Crystal & Symmetry & Method & Magnon bandwidth by linear response [meV] & Curie-Weiss temperature by linear response [K] & Magnon speed by linear response [km/s] \\
\hline
Na5Co2S4Br & I4mm & r2SCAN linear response & 91 & -490 & 42.6 \\
chalcopyrite CuFeSe$_2$ & - & r2SCAN linear response & 136 & -1020 & 56.6 \\
cobalt iron fluoride (CoFeF$_6$) & #14 & r2SCAN linear response & 82 & -527 & 25.2 \\
quadruple perovskite DyCu3Fe4O12 & Im-3 & r2SCAN linear response & 100 & -872 & 31.2 \\